First-principles data

| Crystal | Symmetry | System | Method | Electron affinity [eV] |
|---|---|---|---|---|
| tetragonal Mg2CdN2 | I4/mmm | (110) facet, 8.8 Å film | GGA-PBEsol | 3.8 |